* the reaction Ir(CH3CH(CH2)CH3)F5* → Ir(CH3C(CH2)CH3)F5* + H* on Al/Ir-terminated IrAl(110): harmonic transition-state theory on RPBE//rev-vdW-DF2 (remark: a bond is so stretched that an adsorbate may be little more than its pieces) log10 k$_{fwd}$ (s⁻¹) at 200 °C 6.7, log10 k$_{fwd}$ (s⁻¹) at 300 °C 7.9, log10 k$_{fwd}$ (s⁻¹) at 400 °C 8.7
* reaction Mo(N(CH3)2)* + O* → Mo(CH3NCH2)* + OH* on Mo(110): harmonic transition-state theory on RPBE//rev-vdW-DF2 log10 k$_{fwd}$ (s⁻¹ per site, unit coverages) at 200 °C -4.2, log10 k$_{fwd}$ (s⁻¹ per site, unit coverages) at 300 °C -1.3, log10 k$_{fwd}$ (s⁻¹ per site, unit coverages) at 400 °C 0.7, log10 k$_{b}$ (s⁻¹ per site, unit coverages) at 300 °C 3.7
* CH$_{3}$OH(ads) → CH$_{2}$OH(ads) + H(ads) on Rh(111) at a CH$_{2}$CHCH$_{2}$ precoverage of 3.0 nm⁻², 1.01 nm² of surface per periodic cell: harmonic transition-state theory on r²SCAN+rVV10//rev-vdW-DF2 (remark: the same calculation in rev-vdW-DF2 missed its lab check on clean surfaces' barriers; the slab's lower magnetic state isn't used) log10 k$_{fwd}$ (s⁻¹) at 200 °C 6.3, log10 k$_{fwd}$ (s⁻¹) at 300 °C 7.2, log10 k$_{fwd}$ (s⁻¹) at 400 °C 7.8, log10 k$_{b}$ (s⁻¹ per site, unit coverages) at 300 °C 6.2
* the reaction Ru(dmpd)2* → Ru(dmpd)* + dmpd* on Ru(0001), dmpd: 2,4-dimethylpentadienyl: harmonic transition-state theory on optB88-vdW//rev-vdW-DF2 (remark: the same calculation in rev-vdW-DF2 missed its lab check on barriers; the saddle is mainly another motion than the bond's breaking; further bonds break past the saddle) log10 k$_{fwd}$ (s⁻¹) at 200 °C 4.0, log10 k$_{fwd}$ (s⁻¹) at 300 °C 5.6, log10 k$_{fwd}$ (s⁻¹) at 400 °C 6.8, log10 k$_{b}$ (s⁻¹ per site, unit coverages) at 300 °C -22.2, log10 of the reaction probability per incident gas molecule at 300 °C -2.3
* the reaction CHC* → C2* + H* on Ni(111): harmonic transition-state theory on RPBE//rev-vdW-DF2 log10 k$_{fwd}$ (s⁻¹) at 200 °C 0.4, log10 k$_{fwd}$ (s⁻¹) at 300 °C 2.7, log10 k$_{fwd}$ (s⁻¹) at 400 °C 4.3, log10 k$_{b}$ (s⁻¹ per site, unit coverages) at 300 °C 7.0
* c-[CH$_{2}$CH$_{2}$CHCHCH$_{2}$CHCHCH]* + O* → c-[CH$_{2}$CHCHCH$_{2}$CHCHCHCH]* + OH* on Cu(111): harmonic transition-state theory on r²SCAN+rVV10//rev-vdW-DF2 (remark: the same calculation in rev-vdW-DF2 missed its lab check on barriers) log10 k$_{fwd}$ (s⁻¹ per site, unit coverages) at 200 °C 7.7, log10 k$_{fwd}$ (s⁻¹ per site, unit coverages) at 300 °C 8.6, log10 k$_{fwd}$ (s⁻¹ per site, unit coverages) at 400 °C 9.3, log10 k$_{b}$ (s⁻¹ per site, unit coverages) at 300 °C 4.4
* the reaction CH3CH* → CH3* + CH* on Si-terminated C54-TiSi2(111): harmonic transition-state theory on rev-vdW-DF2 (remark: this method missed its lab check on barriers) log10 k$_{fwd}$ (s⁻¹) at 200 °C -4.0, log10 k$_{fwd}$ (s⁻¹) at 300 °C -1.0, log10 k$_{fwd}$ (s⁻¹) at 400 °C 1.2, log10 k$_{b}$ (s⁻¹ per site, unit coverages) at 300 °C -2.9
* PH$_{3}$(ads) → PH$_{2}$(ads) + H(ads) on Si-terminated tetragonal MoSi$_{2}$(112): harmonic transition-state theory on RPBE//rev-vdW-DF2 (remark: the saddle has no imaginary mode on a rigid slab) log10 k$_{fwd}$ (s⁻¹) at 200 °C 7.9, log10 k$_{fwd}$ (s⁻¹) at 300 °C 8.5, log10 k$_{fwd}$ (s⁻¹) at 400 °C 8.8, log10 k$_{b}$ (s⁻¹ per site, unit coverages) at 300 °C 0.9, log10 of the reaction probability per incident gas molecule at 300 °C -5.3
* surface step CHCHCHCHC* + O* → CCHCHCHC* + OH* on the (111) face of iridium: harmonic transition-state theory on optB88-vdW//rev-vdW-DF2 (remark: the same calculation in rev-vdW-DF2 missed its lab check on barriers; a much lower path may exist) log10 k$_{fwd}$ (s⁻¹ per site, unit coverages) at 200 °C -1.3, log10 k$_{fwd}$ (s⁻¹ per site, unit coverages) at 300 °C 1.3, log10 k$_{fwd}$ (s⁻¹ per site, unit coverages) at 400 °C 3.1, log10 k$_{b}$ (s⁻¹ per site, unit coverages) at 300 °C 0.3
* dissociation of Al(Me-amd)I* into AlI* and Me-amd* on Al/Rh-terminated RhAl(110), Me-amd: N,N'-dimethylacetamidinate: harmonic transition-state theory on rev-vdW-DF2 (remark: this method missed its lab check on barriers; a pose with a barely broken bond is lower; DFT didn't follow the whole path) log10 k$_{fwd}$ (s⁻¹) at 200 °C 3.3, log10 k$_{fwd}$ (s⁻¹) at 300 °C 4.5, log10 k$_{fwd}$ (s⁻¹) at 400 °C 5.3
* reaction Al(C2H5)3Cl* + TiCpCl2* → Ti(C2H5)CpCl2* + Al(C2H5)2Cl* on Al-terminated γ-TiAl(110): harmonic transition-state theory on RPBE//rev-vdW-DF2 (remark: may include the slab's own magnetism; a lower path, on which other bonds change too, may exist; only an estimate, as no saddle converged; further bonds break past the saddle) log10 k$_{fwd}$ (s⁻¹ per site, unit coverages) at 200 °C -9.3, log10 k$_{fwd}$ (s⁻¹ per site, unit coverages) at 300 °C -5.6, log10 k$_{fwd}$ (s⁻¹ per site, unit coverages) at 400 °C -2.9
* the reaction SiH3Cl* → SiH2Cl* + H* on Ru/Si-terminated CsCl-type RuSi(110): harmonic transition-state theory on RPBE//rev-vdW-DF2 (remark: it probably has a faster way to split) log10 k$_{fwd}$ (s⁻¹) at 200 °C 9.9, log10 k$_{fwd}$ (s⁻¹) at 300 °C 10.5, log10 k$_{fwd}$ (s⁻¹) at 400 °C 11.0, log10 k$_{b}$ (s⁻¹ per site, unit coverages) at 300 °C 10.0, log10 of the reaction probability per incident gas molecule at 300 °C 0.0
* loss of one I atom from adsorbed SiFI to the surface, forming SiF* and I*, on Si-terminated NbSi$_{2}$(10$\bar{1}$2): harmonic transition-state theory on r²SCAN+rVV10//rev-vdW-DF2 (remark: the same calculation in rev-vdW-DF2 missed its lab check on barriers) log10 k$_{fwd}$ (s⁻¹) at 200 °C 11.7, log10 k$_{fwd}$ (s⁻¹) at 300 °C 11.8, log10 k$_{fwd}$ (s⁻¹) at 400 °C 11.9, log10 k$_{b}$ (s⁻¹ per site, unit coverages) at 300 °C 3.0
* formation of Ta(CH$_{3}$O)* and an adsorbed nitrogen atom from Ta(CH$_{3}$O)N* on nitrogen-terminated ε-TaN(10$\bar{1}$1): harmonic transition-state theory on optB88-vdW//rev-vdW-DF2 (remark: the same calculation in rev-vdW-DF2 missed its lab check on barriers; the saddle has no imaginary mode on a rigid slab) log10 k$_{fwd}$ (s⁻¹) at 200 °C -0.4, log10 k$_{fwd}$ (s⁻¹) at 300 °C 1.9, log10 k$_{fwd}$ (s⁻¹) at 400 °C 3.5, log10 k$_{b}$ (s⁻¹ per site, unit coverages) at 300 °C 9.2
* surface reaction OH_ads → H_ads + O_ads on the Si termination of IrSi(011) (cell parameters b < a < c): harmonic transition-state theory on r²SCAN+rVV10//rev-vdW-DF2 (remark: the same calculation in rev-vdW-DF2 missed its lab check on barriers) log10 k$_{fwd}$ (s⁻¹) at 200 °C -2.2, log10 k$_{fwd}$ (s⁻¹) at 300 °C 0.4, log10 k$_{fwd}$ (s⁻¹) at 400 °C 2.2, log10 k$_{b}$ (s⁻¹ per site, unit coverages) at 300 °C 9.1
* the reaction RuHF4* + H* → RuF4* + H2* on Al-terminated RuAl(100): harmonic transition-state theory on optB88-vdW//rev-vdW-DF2 (remark: the same calculation in rev-vdW-DF2 missed its lab check on barriers) log10 k$_{fwd}$ (s⁻¹ per site, unit coverages) at 200 °C -7.1, log10 k$_{fwd}$ (s⁻¹ per site, unit coverages) at 300 °C -3.6, log10 k$_{fwd}$ (s⁻¹ per site, unit coverages) at 400 °C -1.1, log10 k$_{b}$ (s⁻¹ per site, unit coverages) at 300 °C -5.5